Compound, Symmetry, Functional, Remark, Result
Sc4SnN2S, "P-6m2, no. 187", PET-MAD-S 1.6 (machine-learned potential), without LO-TO splitting, highest Γ-point phonon frequency 458 cm⁻¹
YScInN3, "P2/m, no. 10", HSE06, -, atomic volume 12.8 Å³/atom